With PET-OMAD-S (machine-learned potential), we obtain for Ga4Te2SeS [Cm] a mean atomic volume of 24.0 A^3/atom.
Calculations on SiC [P63/mmc] with DFT (PBE) yield a density of states N(E) averaged over approximately EF ± 0.2 eV of 0.119 states/eV per atom and a ΔE (vs. P63mc phase) of 784.9 meV atom⁻¹.